Simulation summary

r²SCAN run on trigonal C3NbZr2 (No. 164) finished: heat of formation = -0.90 eV atom⁻¹
r²SCAN run on tetragonal Cs2Cu2Se4Ti (No. 132) finished: mass density = 5.05 g/cm^3, ΔE vs. competing phases = -54 meV per atom, cohesion energy = 3.80 eV atom⁻¹
r2SCAN+rVV10 run on tetragonal AgInTe4Zn2 (No. 82) finished: mean atomic volume = 30.6 Å³ per atom
r²SCAN run on rhombohedral Al7GaO12 (No. 148) finished: r2SCAN-calculated ε_inf = 3.16
r2SCAN+rVV10 run on PrGaTe2 (Cmcm) finished: G = 24 GPa, Young's modulus = 63 GPa
r2SCAN+U run on zircon-type CrLuO4 finished: G = 55 GPa, Young's modulus = 148 GPa
r²SCAN run on orthorhombic Na2PdSe2(001) surface (No. 36) finished: E_surf = 0.24 J m⁻²
HSE run on Ca2TiO4 (Pbca) finished: net magnetization = 0.00 μB per atom
r²SCAN run on Sr5P8 (C2/m) finished: κL along a at 600 K (BTE, r2SCAN) = 1.22 W/(m K), BTE-calculated b-direction phonon thermal conductivity κph at 600 K in r2SCAN = 1.15 W/(m K), κL along c at 600 K (r2SCAN-BTE) = 1.23 W/(m K), Λ at κ_cum/κL = 0.5 (r2SCAN phonon BTE, 600 K) = 9.4 nm, isotopically pure average lattice thermal conductivity at 600 K (r2SCAN, BTE) = 1.20 W/(m K), r2SCAN BTE 4ph share of heat-carrying phonon scattering at T = 600 K = 16.1 %
G0W0@r2SCAN, with spin-orbit coupling where it matters, at 300 K run on tetragonal Mg2SSe (No. 115) finished: p-type DOS effective mass md* at the G₀W₀ level = 1.32 m₀
DD-RSH-CAM with spin-orbit coupling run on zinc-blende CdTe (No. 216) finished: calculated E_gap = 1.67 eV [observed: band gap 1.49 eV (300 K)]
HSE run on orthorhombic AuSSb (No. 62) (remark: without spin-orbit coupling) finished: calculated E_gap = 0.00 eV